Calculated properties

r2SCAN+rVV10 run on (101) surface of α-cristobalite SiO2 with 4.9 Q³ silanols/nm², band of the torsion of OH bonded to Hf (one mode per cell) at the reacting site after the step Hf-O-H* + SiH3(NiPr2) → Hf-O-SiH3* + HNiPr2 (earlier: HfCl4 binds at O-H and loses Cl as HCl, then H2O replaces the grafted group's Cl with OH, releasing HCl (three times)), slab model with a cell area of 1.6 nm² (remark: the product may have lower forms; less sure, as it couples to atoms that were held) finished: relative contribution of the named vibration to the band = 75 %
r2SCAN+rVV10 run on Si(111), with one H on each top Si atom, band of the rock of CH3 bonded to Si (mixed with the antisymmetric Si-C stretch of CH3 bonded to Si; the 2nd highest in wavenumber of 3 such; 2 modes per cell) at the reacting site after the step Si-H* + SiMe3(NMe2) → Si-SiMe3* + HNMe2, 1.2 nm² cell (remark: the product may have lower forms) finished: relative contribution of the named vibration to the band = 56 %